Task: estimate the MACE-MPA-0 (machine-learned potential) result for ordered In₀.₇₅Ga₀.₂₅As [P-43m] (+0.8% uniaxial strain along [111]).
Answer: mean atomic volume 28.3 Å³/atom

Q: What does GFN1-xTB (tight binding) give for SiSn [Pmma]?
A: The mean atomic volume is 26.9 Å³/atom.

Q: What does PBE give for Na₄PtPdF₁₂ [R-3m]?
A: The mean atomic volume is 14.3 Å³/atom.

Q: What does TPSS give for Al2NP [R3m] (+1.2% biaxial strain in the (0001) plane)?
A: The mean atomic volume is 15.4 Å³/atom.